chalcopyrite lithium gallium telluride (#122), temperature: 800 / PET-MAD, by classical dynamics at 300 K / linear thermal expansion coefficient at 300 K from molecular dynamics with a universal interatomic potential 15.6 10⁻⁶/K
gamma-magnesium silver antimonide, temperature: 800 / PET-MAD, by classical dynamics at 300 K / linear thermal expansion coefficient at 300 K from molecular dynamics with a universal interatomic potential 21.5 10⁻⁶/K
Hf2CoAl8 (P4/mmm), temperature: 1600 / PET-MAD, by classical dynamics at 300 K / linear thermal expansion coefficient at 300 K from molecular dynamics with a universal interatomic potential 12.5 10⁻⁶/K
CrB-type nickel monoboride, temperature: 1600 / PET-MAD, by classical dynamics at 300 K / linear thermal expansion coefficient at 300 K from molecular dynamics with a universal interatomic potential 13.7 10⁻⁶/K